Simulation summary

Y2Zn3Si (Pmm2) by DFT-r2SCAN => states at the Fermi level 0.53 per eV per atom
Y2Pd3Au4 (C2/m) by DFT-r2SCAN => states at the Fermi level 0.38 per eV per atom
ScMg2In (P4/mmm) by DFT-r2SCAN => states at the Fermi level 0.52 per eV per atom
RhPtZn (Pm) by DFT-r2SCAN => states at the Fermi level 0.68 per eV per atom
Au3Zn8 (C2/m) by DFT-r2SCAN => states at the Fermi level 0.17 per eV per atom
MnFe (Cm) by DFT-r2SCAN => states at the Fermi level 0.66 per eV per atom
YScP2 (R-3m) by DFT-r2SCAN => states at the Fermi level 0.092 per eV per atom
VFeNiRu (Pmmm) by DFT-r2SCAN => states at the Fermi level 0.66 per eV per atom
Ca2AgAu3Ge4 (P-4m2) by DFT-r2SCAN => states at the Fermi level 0.33 per eV per atom
Rb2U2ZrS6 (C2/m) by r2SCAN+rVV10 => states at the Fermi level 0.13 per eV per atom
SmTe2 (P4/nmm) by r2SCAN+rVV10 => states at the Fermi level 0.18 per eV per atom
LaPd2Cu (R-3m) by DFT-r2SCAN => states at the Fermi level 0.44 per eV per atom
Ho3WB7 (Cmcm) by DFT-r2SCAN => states at the Fermi level 0.12 per eV per atom
Y2TiIr2 (C2/c) by DFT-r2SCAN => states at the Fermi level 0.88 per eV per atom
KLi2Cu2As2 (R-3m) by DFT-r2SCAN => states at the Fermi level 0.16 per eV per atom
Ba2Ir2In (Immm) by DFT-r2SCAN => states at the Fermi level 0.45 per eV per atom
V3AlC (Cmcm) by DFT-r2SCAN => states at the Fermi level 0.43 per eV per atom
Ti6Sn2N (P-3m1) by DFT-r2SCAN => states at the Fermi level 0.66 per eV per atom
Mo4AlGeC2 (P-6m2) by DFT-r2SCAN => states at the Fermi level 0.53 per eV per atom
Mn3Ga2Al (Cmmm) by DFT-r2SCAN => states at the Fermi level 0.34 per eV per atom
MgPd2In (P4/mmm) by DFT-r2SCAN => states at the Fermi level 0.35 per eV per atom
Cu3Si (P63/mmc) by DFT-r2SCAN => states at the Fermi level 0.25 per eV per atom
BaAg2TeSe4 (I222) by r2SCAN+rVV10 => states at the Fermi level 0.015 per eV per atom
CaSc2Ga3 (P4/mmm) by DFT-r2SCAN => states at the Fermi level 0.55 per eV per atom
Ni3Cu3Zn (P63/m) by DFT-r2SCAN => states at the Fermi level 0.54 per eV per atom
Cr3B2 (P4/mbm) by DFT-r2SCAN => states at the Fermi level 0.66 per eV per atom
Sc8GeTe4Se3 (R-3m) by DFT-r2SCAN => states at the Fermi level 0.53 per eV per atom
CaLa5Te8 (I-4) by r2SCAN+rVV10 => states at the Fermi level 0.57 per eV per atom
La3Pt7Ga4 (C2/m) by DFT-r2SCAN => states at the Fermi level 0.38 per eV per atom
Sc3Pd2Ga9 (Immm) by DFT-r2SCAN => states at the Fermi level 0.22 per eV per atom
CuGaAl4 (C2/m) by DFT-r2SCAN => states at the Fermi level 0.33 per eV per atom
HfZrB3 (Cmcm) by DFT-r2SCAN => states at the Fermi level 0.23 per eV per atom